DFT results

When a film, in (110) orientation, of IrMo (~10 Å thick ({100} of the parent cubic lattice), outermost Ir replaced by Rh) is calculated with vdW-DF-cx, the work function φ is 4.57 eV.

When InNa$_3$P$_2$O$_8$ [C2/m, No. 12] is calculated with DFT-HSE06, the cell length a is 8.669 Å, the cell parameter along the b axis is 5.482 Å and the lattice constant c is 7.054 Å.

We ran DFT-r2SCAN on the (001) surface of MgMnF4 [C2/c] (3.6 Å film) and found that its highest spin moment of any atom is 4.414 μB.

When CoNbP [P$\bar{6}$2m, No. 189] is calculated with DFT-r2SCAN, the average volume per atom is 12.7 A^3/atom.

We ran r²SCAN+rVV10 on Sn$_4$Ge$_4$SeS$_3$Te$_4$ [Cm, No. 8] and found that its ⟨d$_{NN}$⟩ for S is 2.477 Å and its ⟨d$_{NN}$⟩ for Se is 2.520 Å.

We ran DFT-r2SCAN on Al$_4$Mo$_2$Sc(101) [I4/mmm, No. 139] (film thickness 12.3 Å) and found that its electronic density of states near the Fermi level (within about 0.2 eV) is 0.433 states/eV per atom.

We ran DFT-r2SCAN on GaInLiNaS$_4$ [I$\bar{4}$, No. 82] and found that its bulk modulus K is 41 GPa.

We ran PET-OMat-S (machine-learned potential) on Pt$_7$SbS$_8$ [P1, No. 1] (far configuration) and found that its energy change ΔE on forming the pair from isolated defects is 0.669 eV.

When Ga$_2$Ru$_2$Sc(100) [P4/mbm, No. 127] (film thickness 14.1 Å) is calculated with DFT-r2SCAN, the work function φ is 4.48 eV.

When AgCd$_2$Au$_7$ [Cm, No. 8] is calculated with DFT-PBEsol, the E$_f$ is -0.12 eV atom⁻¹.

We ran DFT-PBEsol on a substitutional Ta impurity at the Nb site ($\mathrm{Ta_{Nb}}$) (site 2 of 2) in diniobium carbide [Pnma, No. 62] (1 out of 16) and found that its electronic density of states near the Fermi level (within about 0.4 eV) is 0.478 states/eV per atom.

When a neutral Ca monovacancy ($\mathrm{V_{Ca}}$) (site 2 of 2) in calcium fluoride [P$\bar{6}$2m, No. 189] (27 atoms/cell) is calculated with DFT-r2SCAN, the total spin magnetic moment of the cell is 2 μB and the highest spin moment of any atom is 0.323 μB.

When a substitutional Ni impurity at the Rh site ($\mathrm{Ni_{Rh}}$) in SnRhMg$_2$ [P6$_3$/mmc, No. 194] (1 out of 8) is calculated with DFT-r2SCAN, the cell length a is 4.515 Å, the lattice constant c is 8.638 Å, the mean dopant-site bond length (CN = 11) is 2.857 Å and the change in average atomic volume is -0.693 %.

When the (110) surface of TaW2Mo8 [C2/m] (12.4 Å film) is calculated with DFT-r2SCAN, the surface formation energy is 3.41 J m⁻².

When In$_2$AgAsSe$_2$(100) [I$\bar{4}$m2, No. 119] (film thickness 10.7 Å) is calculated with DFT-PBEsol, the surface formation energy is 0.45 J m⁻².

When Heusler AlNi$_2$Ta is calculated with DFT-PBEsol, the E$_f$ is -0.47 eV atom⁻¹.